Computed values

Compound; Space group; System; Functional; Remark; Result
LaScSe₄Tl₂; P2/m; Zn_Tl (site 2 of 2), 1 out of 8; BLYP+U; -; "net spin moment of the cell 0.998 μB; largest spin moment on one atom 0.213 μB"
Cr₃Ti₂W; P4/mmm; -; BEEF-vdW; -; "density of states within about 0.4 eV of the Fermi level 1.268 states/eV per atom; spin polarisation near the Fermi level -17.40 %; largest spin moment on one atom 1.416 μB"
Cd₆SSe₅ (101̄0) surface; P31m; 19.2 Å thin film; HSE12s; -; ionization potential 6.41 eV
FeNi₂; Cmcm; -; PBEsol; -; "longitudinal speed of sound in a polycrystal 6.273 km/s; transverse speed of sound in a polycrystal 3.377 km/s; elastic Debye temperature 509.9 K"
As₂B₅Cu₁₀In₅S₁₈; P1; middle dopant pair; LDA; doubtful: it includes the strain energy of another functional's geometry; interaction energy of the pair (negative for attraction) -0.370 eV
CoU; I2₁3; Ni_Co, 1 out of 16; MACE-MPA-0+D3(BJ) (machine-learned potential); -; substitution energy 0.20 eV
Ag₂I₄Zn; Pmn2₁; Cd_Zn, 1 out of 4; TASK; -; "calculated widest gap near the Fermi level 3.567 eV; calculated gap between filled and empty levels 3.567 eV"
CaGe2P2; R-3m; -; r²SCAN+rVV10; -; "lattice constant a 3.811 Å; lattice constant c 24.35 Å"